[r²SCAN+rVV10] clean Si(001)-2×1 with a lateral cell of four dimers, neutral Bi atom on Si's site, 1.18 nm² cell (remark: includes a rearrangement of the surface): mean nearest-neighbour Bi–host distance in the third atomic layer, below a dimer row = 2.83 Å, ⟨d(Bi–host)⟩, layer 4, under a dimer row = 2.64 Å